DFT (PBEsol) run on YPd3 in #221, lattice parameters set to YAl3 values finished: second-order elastic constant C44 = 47.77 GPa, Poisson's ratio (Voigt–Reuss–Hill average) = 0.274, longitudinal wave velocity of the polycrystalline aggregate = 3.828 km/s, aggregate shear-wave velocity VS = 2.135 km/s, ΘD (elastic) = 266.1 K; vs experiment: unstrained YPd3 (Pm-3m): Debye temperature = 312 K (polycrystal, calorimetric, low-temperature specific heat)